Calculated properties

## monoclinic (P21/c) Hf0.5Zr0.5O2, clamped to the polar phase's (101) plane at -2% biaxial strain, in its own lowest orientation, one quasi-random Hf16Zr16O64 cell
r2SCAN+rVV10 results
remark: the monoclinic phase is strongly distorted
average Bader charge of Hf: 2.73 e
average Bader charge of Zr: 2.69 e
average Bader charge of O: -1.36 e

## a-InGaZnO4 at a low density of 5.24 g/cm³, O atom (of a hydroxyl; neighbours Ga at 2.02 Å (which has 5 O), In at 2.06 Å (5 O); H at 0.981 Å; 0.98 Å from the defect) at interstitial H (charge +1; as a hydroxyl; nearest metals Ga at 2.5 Å, Ga at 2.6 Å, Zn at 2.6 Å, In at 2.7 Å and Ga at 2.9 Å)
r2SCAN with half a core hole results
remark: such values missed their lab check; a learned potential made the glass
ΔE_onset (O K-edge XAS, relative to the same atom without the defect): 2.07 eV
O K-edge absorption centroid shift relative to the same atom without the defect: 1.49 eV

## antipolar o-phase (Pbca) of Hf0.5Zr0.5O2 in which N replaces 6.25% of the host anions and charge-balancing vacancies take up 3.12% of the O sublattice, unstressed, disorder represented by a single Hf16Zr16O58N4 quasirandom cell
HSE06 on r2SCAN+rVV10 geometries results
remark: not checked against measurements
ΔE_HOMO relative to the polar Pca2_1 phase, aligned at the anions: 0.29 eV
CBM position referenced to the CBM of the polar Pca21 phase, using anion alignment: -0.22 eV

## gas-phase dissociation SiH2(OSiMe3) → SiH2 + OSiMe3
ωB97M-V//ωB97X-D3(BJ) results
remark: not checked against measurements
bond cleavage energy at 0 K: 4.35 eV

## amorphous In-Ga-Zn-O (In:Ga:Zn = 1:1:4), Zn atom (bonded to 4 O; 3.80 Å from the defect) at an O vacancy holding one H (charge -1; as H on metal; the missing O was bonded to 1 In, 1 Ga and 2 Zn; nearest metals Zn at 1.6 Å, In at 1.6 Å, Zn at 2.1 Å, Zn at 2.4 Å and Ga at 2.9 Å)
HSE06 on r2SCAN geometries results
remark: such values missed their lab check; a learned potential made the glass; it may ionize in a larger cell; metals trap two of the electrons, and in HSE06 such forms are almost never as stable as charge +1
zinc-67 quadrupolar coupling C_Q: 19.6 MHz

## t-phase (P42/nmc) HfO2 with Ce dopants on 12.5% of cation sites filling adjacent cation planes in turn, planes normal to b in the polar phase, no applied stress or strain, modeled with a Hf28Ce4O64 cell
DFT-PBEsol results
remark: the same calculation in r2SCAN+rVV10 missed its lab check; functionals disagree widely
εr^S (static, mean): 77.9
lowest principal static dielectric constant at constant strain: 21.4
intermediate principal clamped static permittivity ε^S: 92.4
highest principal static relative permittivity at constant strain: 119.8

## polar orthorhombic (Pca21) ZrO2 with Sr on 6.25% of the cation sites and compensating vacancies on 3.12% of the O sites, (001) film, +2% biaxial strain, Zr30Sr2O62 SQS cell, single domain, axis 1 = long axis, axis 3 ∥ P (fluorite reference)
DFT (r2SCAN) results
remark: not checked against measurements
stiffness matrix element C44: 71 GPa
stiffness matrix element C55: 43 GPa
stiffness matrix element C66: 68 GPa

## amorphous In-Ga-Zn-O (In:Ga:Zn = 4:2:3), Ga atom (bonded to 5 O at 1.85 to 2.31 Å), quenched sample no. 6, free of defects
HSE06 on r2SCAN geometries results
remark: such values missed their lab check; a learned potential made the glass
NQCC C_Q for Ga-71: 17.5 MHz